Computed values

Formula  Space group  Case  Method  Remark  Result
Br6 Ce1 La1  P-6, No. 174  -  PBE  -  lattice parameter a 8.191 angstrom; c-axis length 4.410 angstrom; theoretical density 4.915 g/cc; ⟨d$_{NN}$⟩ 3.072 angstrom; shortest La nearest-neighbour distance 3.081 angstrom; first-shell La bond distance (max.) 3.261 angstrom
Gd2 Ge2 Mg1  P4/mbm, No. 127  +1.5% uniaxial strain along [001], other dimensions held  PBE  doubtful  mean density of states in a window of roughly ±0.2 eV centred on E$_{F}$ 0.355 states/eV per atom; DOS spin polarization near E$_{F}$ -6.40 %
Fe1 Mn1 Pd1  I4mm, No. 107  +1.2% shear strain between [001] and [100]  PBE  -  mean density of states in a window of roughly ±0.4 eV centred on E$_{F}$ 1.152 states/eV per atom; elastic strain energy 0.601 meV atom⁻¹; shear stress 1.196 GPa
Ga1 N4 Y3  R-3m, No. 166  on the lattice of Y3ScN4  B3LYP  -  calculated direct band gap 2.804 eV
Se (selenium)  P3$_{1}$21, No. 152  +1% uniaxial strain along [11-20]  LDA  doubtful: the gap is so narrow that the bands may be inverted  CBM effective mass 0.06 mₑ
GaS (gallium(II) sulfide)  -  nanosheet, +0.8% uniaxial strain in its plane, at right angles to a shortest lattice vector  PBE  -  ionisation energy 6.2 eV
Nb1 Si4 Ti3  Pmmm, No. 47  -  r2SCAN  -  mean atomic volume 15 Å3/atom
Co1 Fe2 Ni1  Fm-3m, No. 225  -  PBEsol  -  mean density of states in a window of roughly ±0.2 eV centred on E$_{F}$ 1.452 states/eV per atom; mean magnitude of the group velocity on the Fermi surface 2.012 10⁵ m/s; DOS spin polarization near E$_{F}$ -79.69 %; maximum atom-resolved spin moment 2.693 μB
ordered In$_{0.75}$Ga$_{0.25}$P  Pmmm, No. 47  at 4.5 GPa  PBEsol  doubtful  mean density of states in a window of roughly ±0.2 eV centred on E$_{F}$ 0.374 states/eV per atom
zincite (zinc oxide)  -  -3% biaxial strain in the (11-20) plane  PBE  -  elastic strain energy 12.17 meV atom⁻¹; half-trace of the in-plane stress tensor (compression negative) -4.908 GPa
ordered Hf$_{0.75}$Zr$_{0.25}$O$_{2}$  P-42m, No. 111  -3.6% biaxial strain in the (001) plane, other dimensions held  PBEsol  without LO-TO splitting  maximum zone-center phonon frequency (no LO-TO splitting) 783 cm⁻¹
ordered AlP$_{0.75}$As$_{0.25}$  Pm, No. 6  -  vdW-DF-C09  doubtful: it includes the strain energy of another functional's geometry  ΔH$_{f}$ -0.6 eV per atom
Fe2Co2Ni  I4mm  -  MACE-MPA-0 (machine-learned potential)  without LO-TO splitting  maximum zone-center phonon frequency (no LO-TO splitting) 242 cm⁻¹
ordered Cd$_{0.5}$Hg$_{0.5}$S  P3m1, No. 156  -  HSE06  -  calculated direct band gap 1.230 eV
Al2 La1 Lu1 O6  Pm, No. 6  -  r2SCAN  -  ΔH$_{f}$ -3.4 eV per atom
orthorhombic perovskite barium metaplumbate  -  started as Imma  PW91  doubtful: it includes the strain energy of another functional's geometry  energy relative to the Pm-3m phase -26.93 meV atom⁻¹
C1 N5 Ti6  C2/m, No. 12  +0.75% biaxial strain in the (100) plane  PET-OMat-S (machine-learned potential)  -  elastic strain energy 1.748 meV atom⁻¹; half-trace of the in-plane stress tensor (compression negative) 3.842 GPa
Al1 Cu2 O4 Sc1  P2/m, No. 10  -  PBEsol  -  lowest optical phonon frequency at Γ (imaginary shown as negative) 56.09 cm⁻¹; mean clamped-ion dielectric constant 6.006; mean long-wavelength refractive index 2.451
C1 N5 Nb5 Zr1  P3m1, No. 156  +3% uniaxial strain along [11-20]  PBEsol  -  calculated band gap 0.0 eV
ordered Zr$_{0.125}$Hf$_{0.875}$Si  Pmmm, No. 47  -  PBE  -  calculated band gap 0.0 eV
ordered Ge$_{1.5}$Si$_{1.5}$N$_{4}$  C2, No. 5  +2.25% biaxial strain in the (010) plane, other dimensions held  PBE  -  elastic strain energy 14.86 meV atom⁻¹; half-trace of the in-plane stress tensor (compression negative) 10.15 GPa
ordered Ge$_{0.1}$Si$_{0.9}$  R3m, No. 160  +3% biaxial strain in the (0001) plane  LDA  -  relative change in the (0001) interplanar spacing -1.236 %
ordered Sn$_{0.1}$Si$_{0.4}$Ge$_{0.5}$  R3m, No. 160  -  PBE  -  mean atomic volume 23 Å3/atom
Ge1 Si1 Sn1  Cm, No. 8  +0.8% biaxial strain in the (100) plane  GFN1-xTB (tight binding)  -  mean atomic volume 26 Å3/atom